Simulation summary

| Crystal | Symmetry | System | Functional | Remark | Result |
|---|---|---|---|---|---|
| VSnS2Se2 | - | ultrathin sheet | DFT-PBE | - | mean distance to the nearest neighbour 2.483 Å; height between the outermost atoms 3.257 Å; lattice constant a 3.472 Å; lattice constant b 6.512 Å; mean distance from the V site to its 6 nearest neighbours 2.447 Å |
| W4Ni3 | Fmm2 | - | PET-OMat-S (machine-learned potential) | - | bulk modulus 242 GPa |
| RuW2NbO8 | Cmmm | - | DFT-PBEsol | doubtful | density of states within about 0.4 eV of the Fermi level 0.313 states/eV per atom |
| VSe2 | - | ultrathin sheet, uniaxially strained by +1% along a shortest lattice vector | DFT-PBE | not the ground state; doubtful | density of states within about 0.2 eV of the Fermi level 0.474 states/eV per atom; spin polarisation near the Fermi level -13.22 %; largest spin moment on one atom 0.774 μB |
| cubic perovskite CaHfO3 | - | - | DFT-r2SCAN | doubtful | mean distance to the nearest neighbour 2.203 Å; mean distance from the Hf site to its 6 nearest neighbours 2.034 Å |
| Ni3HgIn | P63/mmc | - | DFT-PBE | - | formation energy 0.0 eV per atom |
| LaYNb2O8 | I-4 | - | RPBE | doubtful | hole mass (harmonic mean over directions) 2.233 m_e |
| ordered NaTa0.5Nb0.5O3 | Fm-3m | - | MACE-MPA-0 (machine-learned potential) | - | volume 13 Å³ per atom |